formula, space group, case, theory, remark, result
α-quartz O₂Si, -, "P substitutional on O, total magnetic moment 1 μB for q = +2 and 2 μB for q = +1, metastable configuration at q = +2", r²SCAN, it has rearranged away from the named sites; the spin is unsure; this method missed its lab check, transition level above valence band (+2/+1) 0.64 eV; transition level below conduction band (+2/+1) 5.97 eV
wurtzite Al0.75Sc0.25N with Hf on 8.33% of the cation sites and C on 8.33% of the anion sites, -, "stress-free, one quasi-random Al32Sc12Hf4C4N44 cell, single domain", GGA-PBEsol, the same calculation in r2SCAN+rVV10 missed its lab check, "piezoelectric constant d33 25.6 pm/V; piezoelectric constant d31 -9.2 pm/V; piezoelectric constant d15 -2.2 pm/V; piezoelectric constant d33,f of a clamped film (along c) 13.82 pm/V"
Ti(NH₂)Cl* → Ti(HCl)(NH)* on N/Ti-terminated TiN(100), -, -, RPBE//rev-vdW-DF2, this method puts whole depositions too far uphill, reaction energy (each species adsorbed separately) 2.90 eV
an O vacancy holding one H in amorphous In-Ga oxide (In:Ga = 2:1), -, "charge +1, with H bonded to Ga at 1.57 Å, In at 2.19 Å, In at 2.32 Å, and 2.40 Å from the nearest O", r²SCAN, a learned potential made the glass; this method's wavenumbers just missed their lab check, highest harmonic wavenumber of H 1917 cm-1; Bader charge of H -0.45 e
CsCl-type RuAl(110) / 4 atomic planes of hcp Ti(0001) / CsCl-type RuAl(110) junction, -, "bottom-up layer order, 6:10:6 surface meshes in the common cell, largest strain 1.1%, in-plane misorientation of close-packed rows 19° between layers 1 and 2 and 19° between layers 2 and 3", GGA-PBEsol, the same calculation in r2SCAN missed its lab check; an idealized interface, work of adhesion (between the Ti and the upper RuAl) 4.77 J/m²
low-density amorphous InGaZnO₄ (5.24 g/cm³), -, "Ga atom (bonded to 4 O at 1.86 to 1.92 Å), quenched sample no. 2, free of defects", r²SCAN with semicore states, such values missed their lab check; a learned potential made the glass, quadrupole coupling C_Q of ⁷¹Ga 28.1 MHz
gas-phase dissociative ionization e⁻ + Sn(NHMe)(NEtMe) → Sn(NEtMe) + NHMe⁺ (rearranged) + 2 e⁻, -, -, r²SCAN-D4//ωB97X-D3(BJ), not checked against measurements, thermochemical threshold energy at 0 K 8.91 eV
"tetragonal (P42/nmc) ZrO₂ doped with La on 6.25% of the cation sites, with compensating vacancies on 1.56% and uncompensated vacancies on 3.12% of the O sites", -, "zero pressure, one Zr₃₀La₂O₆₁ SQS", r²SCAN, not checked against measurements, mean optical permittivity 5.47
gaseous La(SMe)3, -, name: tris(methanethiolato)lanthanum, ωB97X-D3(BJ), -, La-S distance (center to ligand) 2.666 Å; S-La-S angle 120 degrees
Si(111) saturated with one H on every outermost Si atom, -, "reaction Si-H* + HfCl4 → Si-HfCl3* + HCl (ligand exchange on a hydrogen-ended surface), 1.15 nm² slab cell", ωB97M-V//r²SCAN+rVV10, not checked against measurements, "adsorption energy before reaction (negative if bound) -0.44 eV; reaction energy (from the separated reactants to the separated products) 1.41 eV; reaction energy (from the separated reactants to the adsorbed products, before desorption) 1.35 eV; desorption energy of the gaseous product 0.06 eV"
gaseous AlH3(NHMe2)⁺, -, "doublet, cation of: (dimethylamine)trihydridoaluminium", ωB97X-D3(BJ), -, highest Hirshfeld spin population on one lone H on the central Al 0.33; Hirshfeld spin population on the dimethylamine ligand 0.03
gas-phase dissociative electron attachment e⁻ + GeF4(NCMe) → GeF3(NCMe)⁻ (as loosely held pieces) + F, -, NCMe: acetonitrile, r²SCAN-D4//ωB97X-D3(BJ), not checked against measurements, thermochemical threshold energy at 0 K 1.24 eV
gas-phase Ga(O₂CH)₂ fragmentation yielding Ga(O₂CH) and O₂CH, -, -, PBE0-D3(BJ)//ωB97X-D3(BJ), not checked against measurements, bond dissociation energy at 0 K 2.27 eV
ceria (CeO₂), Fm3̄m, Sn substitutional on Ce, r²SCAN, this charge state isn't settled, "distance from the Sn atom to its nearest neighbour, O (charge +4) 2.07 Å; displacement of the Sn atom from the lattice site (charge +4) 0.45 Å; distance from the Sn atom to its nearest neighbour, O (charge +3) 2.07 Å; displacement of the Sn atom from the lattice site (charge +3) 0.44 Å; distance from the Sn atom to its nearest neighbour, O (charge +2) 2.08 Å; displacement of the Sn atom from the lattice site (charge +2) 0.35 Å"
amorphous Al₂O₃ with 7.2×10¹⁴ OH/cm², -, "WF6 adsorbed on a full inhibitor layer of acetic acid (bound by AcOH + OH* → C2H3O2* + H2O; 5.4 per nm²), lateral cell area: 1.11 nm²", r²SCAN+rVV10, not checked against measurements; one patch of a glass that a learned potential made; the reference layer relaxed to a lower form; the slab has a lower form, molecular adsorption energy (negative if bound) -0.56 eV
"Ge-terminated Si(001)-(2×1), clean apart from the reaction site, with Ge as the top atomic layer", -, "reaction SiCl3* → SiCl2* + Cl* (decomposition of an adsorbed fragment; the group's Cl moves to a surface Ge atom that is two bonds from its site, and its Si atom bonds to a surface Ge atom that is two bonds from its site) at the two atoms of one dimer (Ge-SiCl3 and Ge-Cl), 2.36 nm² slab cell", r²SCAN+rVV10, -, zero-point correction to the activation barrier -0.02 eV